Simulation summary

Calculations on CaZrSi2 (space group Amm2) (-1% biaxial strain in the (001) plane) with PBEsol yield a maximum first-shell Zr–neighbour separation r_max of 3.070 Å and a lattice strain perpendicular to the (001) planes of 0.533 %. With PBEsol, we obtain for monoclinic Zr2TaTiSi4 (space group No. 6) (ε_[100] = +3%, uniaxial) a maximum first-shell Zr–neighbour separation r_max of 2.938 Å and a ⟨ε⊥⟩ of -0.700 %.